According to rMS-RPBEl, monoclinic Lu3AgO6 [P2/m] has a V/N of 13 Å³/atom.

At the MS-B86bl level, hexagonal TiNiGe [P-6m2] shows a heat of formation of -0.7 eV/atom.

According to PET-OMAD-S (machine-learned potential), orthorhombic InGaAl2P4 [Amm2] (+0.5% biaxial strain parallel to (001)) has a V/N of 22 Å³/atom.

According to r2SCAN meta-GGA, rhombohedral ScIn3GaN5 [R3m] (under biaxial strain of -2.25% in the (0001) plane, other dimensions fixed) (remark: without LO-TO splitting) has a highest phonon wavenumber at q = 0 (without LO–TO splitting) of 725 1/cm.

At the r2SCAN+D3(BJ) level, cubic YCu4Ag [F-43m] (in the YPd4Ag lattice) shows a DOS within ~0.2 eV of EF of 0.642 states/eV per atom.

According to r2SCAN meta-GGA, α-ZnP2 [P43212] (+3% shear strain between [001] and [100]) (remark: without LO-TO splitting) has a highest phonon wavenumber at q = 0 (without LO–TO splitting) of 482 1/cm.

According to HSE06 hybrid DFT, cubic ZrNiCuIn [F-43m] has a bulk elastic modulus of 137 GPa.

According to r2SCAN+D3(BJ), NbTiPtSe6 [P3m1] has a V/N of 22 Å³/atom.

According to r2SCAN meta-GGA, rhombohedral BaPdAlGa [R3m] has a V/N of 25 Å³/atom.

According to r2SCAN meta-GGA, BaSrZnB2O6 [Cm] has a density of 5.079 g/cm^3, a ⟨dNN⟩ of 1.671 Å, a lattice parameter a of 9.397 Å, a lattice constant b of 5.174 Å, a length of lattice vector c of 6.172 Å and a lattice parameter β (conventional cell) of 117.3 deg.

According to DFT (PBEsol), ZrNi4Zn [F-43m] has a V/N of 12 Å³/atom.

According to DFT (PBEsol), rhombohedral B4N2PAs [R3m] (under uniaxial strain of +1.6% in the [11-20] direction) has a min. optical phonon freq. at Γ (imag. as negative) of 151.4 1/cm.